| Crystal | Symmetry | System | Theory | Result |
|---|---|---|---|---|
| PdSr3As4 | Immm | -1.2% biaxial strain in the (001) plane | PBEsol | volume per atom 26.0 Å^3/atom |
| Cs2HgSiSe4 | I-42m | - | r²SCAN+SOC | hole effective mass m_h* harmonically averaged over directions 0.790 m₀ |